Within DFT-PBEsol, a Sb substitutional on Si (Sb$_{Si}$) in titanium ruthenium silicide (TiRuSi) in Pnma (25% Sb-doped) is found to have a density of states within about 0.4 eV of the Fermi level of 0.606 states/eV per atom.
Within DFT-r2SCAN, a Co substitutional on Ni (Co$_{Ni}$) in Sc-Ni-Ga compound ScNi$_4$Ga in F$\bar{4}$3m (site fraction 1/16) is found to have a density of states within about 0.4 eV of the Fermi level of 0.759 states/eV per atom.
Within DFT-PBEsol, the Au-Cu-In-Sn compound AuCu$_2$InSn$_4$ in P$\bar{3}$m1 is found to have a density of states within about 0.4 eV of the Fermi level of 0.412 states/eV per atom.
Within DFT-PBEsol, neutral antisite Co on the Pt sublattice (Co$_{Pt}$) in Fe-Co-Pt compound FeCo$_2$Pt in P4/mmm (32-atom simulation cell) is found to have a density of states within about 0.4 eV of the Fermi level of 1.075 states/eV per atom, a spin polarisation near the Fermi level of -41.29 %, a net spin moment of the cell of 52.1 μB and a largest spin moment on one atom of 2.777 μB.
Within MS-PBEl, Ta substituting for Mo in V7Mo in R-3m (1 in 4) is found to have a density of states within about 0.4 eV of the Fermi level of 1.498 states/eV per atom.
Within DFT-r2SCAN, Ag2Au2Sn in Cm is found to have a density of states within about 0.4 eV of the Fermi level of 0.273 states/eV per atom, a shear modulus (Hill average) of 10.99 GPa, a Young's modulus (Hill average) of 31.71 GPa, an energy of mixing from Ag4Sn and Au4Sn in the I4/m structure of -47.20 meV/atom, a Poisson's ratio (Hill average) of 0.443 and a longitudinal speed of sound in a polycrystal of 2.872 km/s.
Within DFT-r2SCAN, the Ti-Co-Au compound Ti$_3$Co$_2$Au$_3$ in P$\bar{6}$2m is found to have a density of states within about 0.4 eV of the Fermi level of 0.660 states/eV per atom.
A Zr substitutional on Nb (Zr$_{Nb}$) (14-fold site) in niobium nitride (Nb$_3$N) in Pnma (site fraction 1/24) was studied in DFT-r2SCAN, where its density of states within about 0.4 eV of the Fermi level equals 0.502 states/eV per atom.